First-principles data

interstitial O in loosely packed, low-density amorphous InGaZnO₄ (5.24 g/cm³), charge -2, as an oxide ion, with O bonded to Ga at 1.83 Å, Ga at 1.93 Å, Ga at 2.00 Å, In at 2.33 Å by r2SCAN (remark: a learned potential made the glass) -> highest harmonic wavenumber of the defect's atoms, with the host held 669 cm-1, Bader charge of that O -1.33 e
Cl on O's site in amorphous In-Ga-Zn oxide (In:Ga:Zn = 1:3:2), charge -1, as a chloride ion, with two electrons trapped near it, with Cl bonded to Ga at 2.34 Å, In at 2.53 Å by r2SCAN (remark: a learned potential made the glass; in a larger cell the conduction band may take its electrons) -> highest harmonic wavenumber of the defect's atoms, with the host held 299 cm-1, Bader charge of that Cl -0.67 e
interstitial Cl in amorphous In-Ga-Zn oxide (In:Ga:Zn = 5:1:6), charge -1, as a chloride ion, with Cl bonded to Zn at 2.31 Å, Zn at 2.37 Å, In at 2.98 Å by r2SCAN (remark: a learned potential made the glass) -> highest harmonic wavenumber of the defect's atoms, with the host held 273 cm-1, Bader charge of that Cl -0.66 e
interstitial F in amorphous Ga2O3, charge -1, as a fluoride ion, with F bonded to Ga at 2.07 Å, Ga at 2.18 Å by r2SCAN (remark: a learned potential made the glass) -> highest harmonic wavenumber of the defect's atoms, with the host held 335 cm-1, Bader charge of that F -0.82 e
F occupying the oxygen site in amorphous 1:3:6 In-Ga-Zn oxide, charge -1, as a fluoride ion, with two electrons trapped near it, with F bonded to Ga at 1.80 Å by r2SCAN (remark: a learned potential made the glass; in a larger cell the conduction band may take its electrons) -> highest harmonic wavenumber of the defect's atoms, with the host held 510 cm-1, Bader charge of that F -0.80 e
N dopant at the O site of amorphous Ga-Zn-O with cation ratio Ga:Zn = 2:1, charge -1, as a nitride ion, with N bonded to Ga at 1.81 Å, Ga at 1.82 Å, Zn at 1.88 Å by r2SCAN (remark: a learned potential made the glass) -> highest harmonic wavenumber of the defect's atoms, with the host held 902 cm-1, Bader charge of that N -1.60 e
F dopant at the O site of amorphous In-Ga-O with cation ratio In:Ga = 2:1, charge +1, as a fluoride ion, with F bonded to Ga at 1.92 Å, In at 2.24 Å by r2SCAN (remark: a learned potential made the glass) -> highest harmonic wavenumber of the defect's atoms, with the host held 410 cm-1, Bader charge of that F -0.79 e
single water molecule introduced into a-In₂O₃ (remaining whole or reacting to form two -OH groups), charge 0, as two hydroxyls, with O bonded to In at 2.14 Å, In at 2.21 Å, In at 2.64 Å, and O bonded to In at 2.25 Å, In at 2.29 Å, In at 2.30 Å by r2SCAN (remark: a learned potential made the glass) -> highest harmonic wavenumber of the defect's atoms, with the host held 3706 cm-1, mean Bader charge of that O -1.27 e
O_i in a-In-Ga-Zn-O (In:Ga:Zn = 3:1:1), charge -2, as an oxide ion, with O bonded to Ga at 1.98 Å, Zn at 2.04 Å, Zn at 2.14 Å, In at 2.17 Å by r2SCAN (remark: a learned potential made the glass) -> highest harmonic wavenumber of the defect's atoms, with the host held 509 cm-1, Bader charge of that O -1.30 e
one added water molecule (whole or as two hydroxyls) in amorphous In-Ga-Zn oxide (In:Ga:Zn = 1:4:1), charge 0, as two hydroxyls, with O bonded to Ga at 2.01 Å, In at 2.11 Å, and O bonded to Ga at 1.93 Å, In at 2.33 Å by r2SCAN (remark: a learned potential made the glass) -> highest harmonic wavenumber of the defect's atoms, with the host held 3681 cm-1, mean Bader charge of that O -1.29 e
fluorine interstitial defect in a-Ga-Zn-O, Ga/Zn = 5/1, charge -1, as a fluoride ion, with F bonded to Ga at 1.95 Å, Zn at 2.02 Å by r2SCAN (remark: a learned potential made the glass) -> highest harmonic wavenumber of the defect's atoms, with the host held 405 cm-1, Bader charge of that F -0.80 e
interstitial F in amorphous In-Ga-Zn oxide (In:Ga:Zn = 2:1:1), charge -1, as a fluoride ion, with F bonded to In at 2.11 Å, In at 2.30 Å by r2SCAN (remark: a learned potential made the glass) -> highest harmonic wavenumber of the defect's atoms, with the host held 379 cm-1, Bader charge of that F -0.80 e
N dopant at the O site of amorphous In-Ga-O with cation ratio In:Ga = 1:2, charge -1, as a nitride ion, with N bonded to Ga at 1.87 Å, Ga at 1.89 Å, Ga at 1.95 Å, Ga at 2.29 Å by r2SCAN (remark: a learned potential made the glass) -> highest harmonic wavenumber of the defect's atoms, with the host held 756 cm-1, Bader charge of that N -1.62 e
N dopant at the O site of amorphous Ga-Zn-O with cation ratio Ga:Zn = 1:1, charge -1, as a nitride ion, with N bonded to Ga at 1.83 Å, Zn at 1.88 Å, Zn at 1.97 Å, Ga at 1.99 Å by r2SCAN (remark: a learned potential made the glass) -> highest harmonic wavenumber of the defect's atoms, with the host held 759 cm-1, Bader charge of that N -1.63 e
F on O's site in amorphous In-Ga oxide (In:Ga = 1:5), charge +1, as a fluoride ion, with F bonded to Ga at 1.91 Å, Ga at 1.97 Å by r2SCAN (remark: a learned potential made the glass) -> highest harmonic wavenumber of the defect's atoms, with the host held 428 cm-1, Bader charge of that F -0.78 e
chlorine interstitial defect in a-In-Zn-O, In/Zn = 1/2, charge -1, as a chloride ion, with Cl bonded to Zn at 2.47 Å, Zn at 2.50 Å, Zn at 2.61 Å, In at 2.65 Å by r2SCAN (remark: a learned potential made the glass) -> highest harmonic wavenumber of the defect's atoms, with the host held 250 cm-1, Bader charge of that Cl -0.66 e